First-principles data

| Crystal | Functional | Remark | Result |
|---|---|---|---|
| H in Ir-doped Rh (2000 ppm Ir, 150 °C) | VASP (PBEsol) | - | activation energy for migration 0.554 eV; trap binding energy Eb -0.00733 eV; log10(D_app [m²/s]) -12.91; decimal logarithm of the effective Sieverts solubility in mol·m⁻³·Pa^(−1/2) -1.33 |
| H in Ti-doped Cu (100 ppm Ti, 150 °C) | PBE | - | activation energy for migration 0.355 eV; trap binding energy Eb 0.177 eV |
| H in Cu containing 1000 ppm of vacancies at 425 °C | VASP (PBEsol) | - | activation energy for migration 0.410 eV; trap binding energy Eb 0.283 eV; log10(D_app [m²/s]) -9.527; log₁₀ of the gas permeability in mol/(m·s·Pa^(1/2)) -11.78 |
| H in W containing 8 ppm of vacancies at 500 °C | VASP (PBEsol) | - | activation energy for migration 0.151 eV; trap binding energy Eb 1.34 eV; log10(D_app [m²/s]) -12.33; decimal logarithm of the effective Sieverts solubility in mol·m⁻³·Pa^(−1/2) -1.64 |
| H in Ir with 100 ppm Pd at 480 °C and +0.4 GPa | Our DFT code (LDA) | positive pressure is hydrostatic tension | activation energy for migration 0.507 eV; trap binding energy Eb 0.193 eV; log10(D_app [m²/s]) -10.02; decimal logarithm of the effective Sieverts solubility in mol·m⁻³·Pa^(−1/2) -4.75 |